First-principles data

## V(001)/P4mm-PbTiO₃(001)/V(001) junction in short circuit, 16 cation planes thick, ending in TiO2 below and PbO above, bcc V strained to fit the film, abrupt single-domain model, polarized toward the top interface
r²SCAN+rVV10 results
remark: not checked against measurements; the electrode is strained by up to 7.9%; carriers spilled into the film in r2SCAN+rVV10, so barriers and fields reflect a pinned band edge, not the interface
ratio of the out-of-plane polarization in the middle of the film to that of the bulk: 105 %